{"formula": "N replacing O, plus added H, near the interface of an amorphous SiO2 layer on amorphous InGaZnO4", "case": "1.3 Å into the amorphous InGaZnO4 from interface 1", "xc": "HISS", "remark": "one site in one model; not checked against measurements", "binding energy of H relative to a free H atom (positive if bound), charge state 0 before and after binding [eV]": 4.70, "energy required to remove the H atom to a free atom, with the Fermi level at the CBM of amorphous InGaZnO4 [eV]": 3.98}
{"formula": "Pt_Si–H complex near the Si(001)/Si4O5N2 interface", "case": "3.4 Å into the Si from interface 1", "xc": "DFT-r2SCAN", "remark": "one site in one model; not checked against measurements", "binding energy of H relative to a free H atom (positive if bound), charge state +1 before and after binding [eV]": 2.43, "binding energy of H relative to a free H atom (positive if bound), charge state 0 before and after binding [eV]": 2.29, "binding energy of H relative to a free H atom (positive if bound), charge state -1 before and after binding [eV]": 2.50, "binding energy of H relative to a free H atom (positive if bound), charge state -2 before and after binding [eV]": 2.45, "binding energy relative to an isolated H atom with the Fermi level at the Si valence band maximum (positive = bound) [eV]": 2.37, "binding energy Eb with respect to a free H atom (EF at Si mid-gap, Eb > 0 if bound) [eV]": 2.29}
{"formula": "a Ga dangling bond (backed by three N) with added H near the interface of Si3N4 on GaN(1-100)", "case": "0.6 Å into the GaN from interface 1", "xc": "HISS", "remark": "one site in one model; a lower structure may be missing; not checked against measurements", "binding energy of H relative to a free H atom (positive if bound), charge state 0 before and after binding [eV]": 3.15, "binding energy relative to an isolated H atom with the Fermi level at midgap of GaN (positive = bound) [eV]": 1.70, "energy released on binding a free H atom with the Fermi level at the bottom of the GaN conduction band [eV]": 3.15}